First-principles data

Q: What does DFT-r2SCAN give for a rhenium dopant on a copper site in Au3Cu [Pm-3m] (1 in 8)?
A: The substitution energy is 3.2 eV.

Q: What does HSE12s give for a bismuth dopant on a titanium site in hexagonal titanium diboride (1 in 8)?
A: The density of states within about 0.4 eV of the Fermi level is 0.175 states/eV per atom.

Task: estimate the DFT-PBEsol result for Zr2FeSi2 [C2/m].
Answer: theoretical band gap 0.0 eV

Q: What does DFT-HSE06 give for NbRu2Ni [P4/mmm]?
A: The density of states within about 0.4 eV of the Fermi level is 0.563 states/eV per atom.